Simulation summary

Task: estimate the DFT-r2SCAN result for the (100) surface of TiAlN (I-4m2) (8.3 Å film).
Answer: work function Φ 3.41 eV

Task: estimate the DFT-PBEsol result for the (11-20) surface of Ta4Al2CN (P-3m1) (7.5 Å film).
Answer: average DOS within approximately ±0.2 eV of the Fermi level 0.602 states/eV per atom

Task: estimate the PET-OMat-S (machine-learned potential) result for ordered Ba0.75Sr0.25Ir (#6).
Answer: ΔH_f -0.22 eV/atom

Task: estimate the HSEsol result for a (11-20)-oriented surface of CaTlSbCl6 (#149) (slab thickness = 14.0 Å).
Answer: EA 3.23 eV

Task: estimate the DFT-PBEsol result for the point defect Se_Sb in ordered Ga0.5Al1.5NSb (#35) (sublattice concentration 1/8).
Answer: average DOS within approximately ±0.4 eV of the Fermi level 0.228 states/eV per atom

Q: What does TM give for a (0001)-oriented surface of ordered Sn0.5Ge0.5 (#194) (14.1 Å thick hydrogen-passivated film)?
A: The average DOS within approximately ±0.2 eV of the Fermi level is 0.025 states/eV per atom.

Task: estimate the BEEF-vdW result for the neutral point defect H_i in CrCo2Ga (#123) (supercell of 32 atoms).
Answer: average DOS within approximately ±0.4 eV of the Fermi level 0.861 states/eV per atom

Task: estimate the HSEsol result for 1T-TiTe2 (P-3m1).
Answer: average DOS within approximately ±0.4 eV of the Fermi level 0.308 states/eV per atom

Q: What does HSE06+D3(BJ) give for a sheet of NbSe2IBr (#2) (thickness 1 layer)?
A: The theoretical minimum direct energy gap is 2.097 eV and the m_h* (harmonic average over directions) is 1.263 m0.

Task: estimate the OFR2 result for the point defect La_Y in YTaN2 (#166) (sublattice concentration 1/7).
Answer: average DOS within approximately ±0.4 eV of the Fermi level 0.340 states/eV per atom

Task: estimate the DD-r²SCANH result for the point defect Nb_Ge in rutile germanium oxide (#136) (sublattice concentration 1/16).
Answer: theoretical gap between the highest occupied and lowest unoccupied levels 2.450 eV, total spin magnetic moment of the cell 1 μB and maximum atom-resolved spin moment 0.567 μB

Q: What does DFT-PBEsol give for MgRu2Ge2 (#139)?
A: The ΔH_f is -0.23 eV/atom.

Q: What does PET-OMat-S (machine-learned potential) give for Si2GeC3 (Cm)?
A: The atomic volume is 11.0 Å^3/atom.

Q: What does DFT-HSE06 give for a (100)-oriented surface of ordered Ba0.5Sr0.5MgBi2 (#107) (slab thickness = 4.6 Å)?
A: The IP is 4.28 eV.

Q: What does DFT-HSE06 give for MgYCu2 (#225)?
A: The average DOS within approximately ±0.2 eV of the Fermi level is 0.707 states/eV per atom and the average electron speed at the Fermi level is 5.067 10⁵ m/s.

Q: What does SevenNet-l3i5 (machine-learned potential) give for LuSeO3F (#11)?
A: The ΔH_f is -2.45 eV/atom.